Compound	System	Theory	Remark	In 3d binding energy relative to the average for indium in the defect-free film [eV]
amorphous In-Ga-Zn oxide (In:Ga:Zn = 2:2:1)	In atom (neighbours O at 2.11, 2.11, 2.13, 2.14, 2.33 and 2.45 Å; nearest metal Ga at 3.01 Å), defect-free, quenched sample 4	LAK ΔSCF on r²SCAN geometries	not checked against measurements; a learned potential made the glass	0.00